Simulation summary

With r2SCAN, we obtain for WGeSi [Cm] a mean separation ⟨d⟩ between tungsten and its 10 closest neighbors of 2.662 Å. Calculations on monoclinic Ta₃WGe₄Si₄ [Cm] with r2SCAN yield a mean separation ⟨d⟩ between tungsten and its 10 closest neighbors of 2.679 Å and a mean separation ⟨d⟩ between tantalum and its 10 closest neighbors of 2.726 Å.